Compound  Symmetry  Case  Functional  Remark  Result
interstitial H near the interface of amorphous Al2O3 on β-Ga2O3(-201)  -  0.2 Å into the β-Ga2O3 from interface 1, bonded to 1 O at charge +1, bonded to 3 Al at charge -1  HISS  one site in one model; one charge is only metastable; the same calculation in HSE06 missed its lab check  E(+1/0) − E_V(β-Ga2O3) 6.78 eV
one Sn atom on a free-standing pristine PtS2 monolayer with the octahedral 1T structure  -  -  RPBE on r²SCAN+rVV10 geometries  the same calculation in r2SCAN+rVV10 missed its lab check; may not be converged; at its deepest site the atom has taken the place of one Pt, which it pushed off  binding energy at the most stable site, relative to the free atom (positive = bound) 1.38 eV
monoclinic zirconia  P2_1/c  O-site N paired with O-site N (N_O–N_O), charge -1, spin 1/2, on the O site with 4 Zr at a mean 2.21 Å and the O site with 4 Zr at a mean 2.21 Å, about Ci symmetry, nucleus: Zr with 6 O at 2.07 to 2.27 Å and 1 N at 2.27 Å, 2.27 Å from the atom with the most spin, mean of 2 alike  HSE06  this charge is never the stable one; the isotropic part is numerically unsure by about 3 MHz; the isotropic part lacks core polarization  ⁹¹Zr isotropic hyperfine coupling constant -12.8 MHz
LaCl3 (10-10)  -  reaction LaI* + Cl* + HI(g) → LaI2* + HCl(g) at a top La atom (originally bonded to 8 Cl), 1.96 nm² surface cell  HSE06-D3(BJ)//r²SCAN+rVV10  not checked against measurements  reaction energy of the ligand uptake step -0.18 eV
5-atom Bi cluster on the Ag(111) surface  -  lowest total energy among the structures sampled, no cluster-surface reaction  PBEsol  the same calculation in r2SCAN+rVV10 missed its lab check  energy gain per atom on clustering of isolated adatoms (positive if clustering is favourable) 0.44 eV; energy required to detach a single atom from the cluster onto the bare surface as an isolated adatom 0.37 eV; average binding energy per atom of the supported cluster, free-atom reference (positive = bound) 3.24 eV; reaction energy for dissociation into adsorbed fragments of 3 and 2 atoms 0.41 eV
bulkward diffusion of H at Co(0001) (ferromagnetic)  -  initial state: most stable subsurface site down to 2.15 Å, final state: most stable site 2.15–4.3 Å deep, moving atom: the most weakly adsorbed of 5 H per cell (10.5 nm⁻²), others remain adsorbed  rev-vdW-DF2  not checked against measurements  overall electronic energy barrier (w/o ZPVE) 0.58 eV; zero-point energy (ZPE) contribution to the activation barrier 0.01 eV; pre-exponential factor at 300 °C 9.6e+12 s⁻¹
w-aluminum nitride  -  N vacancy paired with Al-site Si (V_N–Si_Al), charge +1, spin 1/2, about Cs symmetry, nucleus: Al with 3 N at 1.88 to 1.90 Å, 3.19 Å from the atom with the most spin, mean of 2 alike  r²SCAN on HSE06 geometries  the isotropic part lacks core polarization  a_iso(²⁷Al) 91.6 MHz; b(²⁷Al) = (A_∥ − A_iso)/2 8.22 MHz
amorphous SiO2 at a free-OH density of 1.4 nm⁻²  -  reaction Si(HCOO)2* + HCOOH(g) → Si(HCOO)3* + H* (on O) at a top Si atom (originally bonded to 4 O), 1.45 nm² surface cell  rev-vdW-DF2//r²SCAN+rVV10  not checked against measurements; a state is an ion pair, not a neutral adsorbed molecule; a state may be metastable; another Si also takes a fifth neighbour, which the equation doesn't show; one patch of a glass that a learned potential made; the site is in a strained three-membered ring; the surface is metastable, as it has a lower form  reaction energy of the ligand uptake step -0.33 eV
(10-10)-oriented GaN with one Ga–NH2 bond per surface Ga and one N–H bond per surface N  -  etch step *Ga + *NH + HF(g) + H2O(g) → *Ga-F + *NH-H + H2O(g) (HF splitting its H-F bond over Ga and NH, with H2O as the proton's relay), 0.99 nm² surface cell  RPBE//r²SCAN+rVV10  not checked against measurements; a lower path may exist  E_act (adsorbed reactants → TS) 2.69 eV; transition-state energy relative to the separated reactants 1.93 eV; reverse barrier height measured from the adsorbed product state 0.23 eV
amorphous In-Zn oxide (In:Zn = 5:1)  -  O atom (bonded to 3 In and 1 Zn; 3.65 Å from the defect) at interstitial H (charge -1; as a hydroxyl; nearest metals In at 2.4 Å, In at 2.7 Å, In at 2.8 Å, In at 2.8 Å and Zn at 3.2 Å)  LAK on r²SCAN geometries  such values missed their lab check; a learned potential made the glass; it may ionize in a larger cell; metals trap two of the electrons, and in HSE06 such forms are almost never as stable as charge +1; includes a lasting rearrangement of the glass  ¹⁷O quadrupole coupling C_Q (eQV_zz/h) 1.45 MHz
amorphous ternary oxide containing gallium and zinc in a mole ratio of 1 to 2  -  Zn atom (bonded to 5 O; 2.94 Å from the defect) at an O vacancy holding two H (charge +2; as one H on metal and a hydroxyl; the missing O was bonded to 4 Zn; nearest metals Zn at 1.8 Å, Zn at 1.9 Å, Zn at 2.1 Å, Zn at 2.4 Å and Zn at 3.4 Å)  HSE06 on r²SCAN geometries  such values missed their lab check; a learned potential made the glass  electric quadrupole interaction constant C_Q(⁶⁷Zn) 13.3 MHz
Ir(111) with a quarter monolayer of O adsorbed at fcc hollows in a (2×2) pattern  -  surface O atom (bonded to Ir, and to Mo of the adsorbate; 0.9 Å above the adsorbate-free surface's top heavy atom) beside reacted MoCl5 (split into Cl4Mo (on Ir and O) and Cl (on Ir)), adsorbed at a surface density of 0.98 × 10¹⁴ per cm²  r²SCAN ΔSCF on r²SCAN+rVV10 geometries  its lab check passed, but had no case like this; other products may be lower  O 1s core-level binding energy (CLBE, Fermi-level reference, aligned to one measured peak) 530.25 eV
an O vacancy with added F near the interface of Al2O3 on As-terminated In0.5Ga0.5As(001)  -  1.8 Å into the amorphous Al2O3 from interface 1, the upper As-terminated (001) face of In0.5Ga0.5As against Al2O3  HSE06  one site in one model; one charge is only metastable; the glass itself may hold the carrier; this method missed its lab check  ε(+1/0) − E_VBM, In0.5Ga0.5As 0.55 eV
bare RuO2(110)  -  ordered monolayer of the sulfonic acid C12H26O3S (R-SO3H → RSO3* + H*, R = dodecyl, H* on a surface anion), 5.1 molecules per nm², 2 per cell  rev-vdW-DF2  not checked against measurements; r2SCAN+rVV10's magnetism here may be an artefact  bare-substrate work function 5.69 eV
near-interface Si dangling bond backed by three Si, HfO2 on Si(001)  -  0.7 Å into the Si from interface 2, the lower (001) face of Si against HfO2, total charge 0, reaction: Si-H + NH3 → Si-NH2 + H2  HSE06 + transition-state theory with a kT/h prefactor  one path at one site in one model; an end point may not be fully relaxed; more than one step, with one saddle converged; the products have a lower arrangement; not checked against measurements  log10(k_rev/s⁻¹) with zero-point energy correction at 125 °C -2.9; log10(k_rev/s⁻¹) with zero-point energy correction at 400 °C 3.8
hexagonal molybdenum ditelluride  -  Mo-site Cd (Cd_Mo)  r²SCAN+rVV10 with HSE06 band edges  -  ZPL for capture of a valence-band hole (initial charge state -1) 0.64 eV; relaxation energy for hole capture in charge state -1 0.11 eV; mean phonon energy ħω for hole capture at q = -1 14 meV; lower bound on the HR factor for hole capture at charge -1 8.3; classical hole capture barrier (q = -1) 0.63 eV; spectral width of the emission at T = 300 K (h⁺ capture, initial q = -1) 0.18 eV